Simulation summary

* PbZn6In8Se20 in I-4, no. 82: DFT-r2SCAN density 5.39 g/cm³, energy above competing phases 38 meV/atom, cohesive energy 3.03 eV/atom
* MgAs2O5 in P-1, no. 2: DFT-r2SCAN bulk modulus 47 GPa